Calculated properties

clean Si(001)-(2×1) surface with rebonded SB step edges, reaction H2O(g) → OH* + H* (dissociative adsorption) at two neighbouring rebonded atoms at a step's foot (bare Si and bare Si), A = 4.73 nm² per surface cell by HSE06-D3(BJ)//r²SCAN+rVV10 (remark: r2SCAN+rVV10 missed its lab check on barriers; the steps were kept buckled, though a level form with spins is lower in some methods) -> activation barrier (from the adsorbed state) 0.19 eV, transition-state energy (relative to the separated reactants) -0.74 eV
amorphous SiO2 with 4.1 OH per 100 Å² of surface, reaction O-[C4H12NSi]* + Ru(acac)3 → O-Ru(acac)2* + [C4H12NSi]acac (Ru(acac)3 = tris(acetylacetonato)ruthenium) at a full inhibitor layer of bis(dimethylamino)dimethylsilane (bound by SiMe2(NMe2)2 + H* → SiC4H12N* + C2H7N; 2.1 per nm²), A = 1.45 nm² per cell by r²SCAN+rVV10 (remark: not checked against measurements; a higher saddle may lie on the way; crowded by its periodic images; one patch of a glass that a learned potential made; the slab has a lower form) -> activation barrier (from the adsorbed state) 3.56 eV